First-principles data

r2SCAN+rVV10 gives Ge2SiO6 (space group Cmc2_1, No. 36) a cell volume per atom of 11 Å³/atom.